Calculated properties

Calculations on the gas-phase dissociative electron attachment e⁻ + GeCl3(OSiH3) → GeCl2(OSiH3) + Cl⁻ with ωB97M-V//ωB97X-D3(BJ) (remark: not checked against measurements) yield a thermochemical onset at 0 K of 0.29 eV.
With LDA on r2SCAN+rVV10 geometries, we obtain for a free-standing (101) film of 7 cation layers cut from polar orthorhombic (Pca21) ZrO2 (polar axis c, bare) (remark: not checked against measurements; includes the effect of the field from its faces' net charge; it may have no barrier to the lower form; only metastable) a slab energy in excess of the bulk crystal divided by the total area of both surfaces of 2.012 J/m² and a total energy relative to the bulk m-phase (P21/c) of 705.4 meV per cation.
Calculations on the reaction NH2N* → NH2* + N* on Mo(321) with r2SCAN+rVV10//rev-vdW-DF2 (remark: not checked against measurements) yield a ΔE_r (each adsorbed species calculated separately) of -2.53 eV.
Calculations on the reaction Hf(OtBu)4 → C16H35HfO4* + H* (by C-H scission; Hf(OtBu)4 = tetrakis(tert-butoxo)hafnium) at a full inhibitor layer of butanethiol (bound by BuSH → C4H9S* + ½ H2; 5.7 per nm²) on clean Ru(0001) (1.57 nm² supercell, gas pressure 10 Pa) with transition-state theory on optB88-vdW//r2SCAN+rVV10 (remark: not checked against measurements; from a constrained structure, not a true saddle; the final products' energy is unknown; the inhibitors move aside, over an unknown barrier; with estimated vibrations) yield a log10 of the net rate per site in s⁻¹ at 150 °C, for this reaction in the absence of competing ones of -51.0, a log10 of the net rate per site in s⁻¹ at 250 °C, for this reaction in the absence of competing ones of -42.4 and a log10 of the net rate per site in s⁻¹ at 350 °C, for this reaction in the absence of competing ones of -36.5.